| Compound | Space group | Case | Method | Remark | Result | observed |
|---|---|---|---|---|---|---|
| 10H-ZnS | - | ε_biax = +1.5% in the (10-10) plane | GGA-PBE | - | hole effective mass (harmonic mean over directions) 0.405 m_e; ΔE vs. the undeformed cell 3.309 meV per atom; half-trace of the in-plane stress tensor (compression negative) 1.839 GPa | unstrained ZnS (phase not stated): hole mass 0.58 m_e |
| cubic ordered CuI0.25Cl0.75 | P-43m | - | DFT-LDA | - | hole effective mass (harmonic mean over directions) 0.533 m_e | - |
| triclinic ordered MgSn0.25Ge0.25Si0.5O3 | P1 | - | GGA-PBEsol | - | hole effective mass (harmonic mean over directions) 4.243 m_e | - |
| rhombohedral ordered MgSn0.5Ge0.5O3 | R3 | +2% axial strain in the [11-20] direction | r2SCAN+rVV10 | doubtful | hole effective mass (harmonic mean over directions) 1.897 m_e | - |
| tetragonal ordered Zr0.5Ti0.5O2 | P-4m2 | under 20 GPa pressure | GGA-PBE | doubtful | hole effective mass (harmonic mean over directions) 1.269 m_e | - |
| orthorhombic ordered AlSb0.5As0.5 | Pmn2_1 | - | DFT-LDA | - | hole effective mass (harmonic mean over directions) 0.328 m_e | - |
| ZrHfSi2O8 | Imm2 | - | r²SCAN | - | hole effective mass (harmonic mean over directions) 1.755 m_e | - |
| Pb2ZrHfO6 | P4/mmm | - | GGA-PBE | doubtful | hole effective mass (harmonic mean over directions) 0.481 m_e | - |
| chalcopyrite CuAlS2 | - | -1% axial strain in the [100] direction | GGA-PBE | - | hole effective mass (harmonic mean over directions) 0.727 m_e; ΔE vs. the undeformed cell 0.379 meV per atom; tension-positive uniaxial stress -0.603 GPa | unstrained CuAlS2 (I-42d): hole mass 1.1 m_e (single crystal, heavy holes, topmost valence band V1, from exciton translation mass 1.0-1.3, exciton reflectivity analysis) |
| tetragonal Cu1 Na1 S1 | P4/nmm | - | GGA-PBEsol | - | hole effective mass (harmonic mean over directions) 0.277 m_e | - |
| Zn3InGaO6 | R3m | +3% uniaxial strain along [0001] | DFT-LDA | - | hole effective mass (harmonic mean over directions) 0.795 m_e | - |
| Ag5PS4Cl2 | Amm2 | - | r²SCAN | doubtful | hole effective mass (harmonic mean over directions) 1.386 m_e | - |
| monoclinic In2 N4 Sc1 Y1 | Cm | - | LAK | - | hole effective mass (harmonic mean over directions) 0.607 m_e | - |
| orthorhombic Bi1 O6 Sr2 Ta1 | Pmm2 | in the Ba2BiTaO6 lattice | GGA-PBEsol | doubtful | hole effective mass (harmonic mean over directions) 1.098 m_e | - |
| tetragonal Na1 O2 Sc1 | I4_1/amd | - | vdW-DF | - | hole effective mass (harmonic mean over directions) 1.504 m_e | - |
| trigonal ordered Sc0.5Ga0.5N | P3m1 | in the ScAlN2 lattice | r²SCAN | - | hole effective mass (harmonic mean over directions) 2.304 m_e | - |